{"formula": "gaseous Ti(CF3)4", "case": "name: tetrakis(trifluoromethyl)titanium", "xc": "ωB97X-D3(BJ)", "Hirshfeld charge of the titanium atom [e]": 0.48, "Hirshfeld charge on each trifluoromethyl ligand [e]": -0.12}